When ordered ZrGe0.5Si1.5O6 (#3) is calculated with DFT (PBEsol) (remark: doubtful: the cell and its end members may not have kept one structure), the mixing energy relative to GeSiO4 and ZrSiO4 in the P2 structure is -30.06 meV per atom.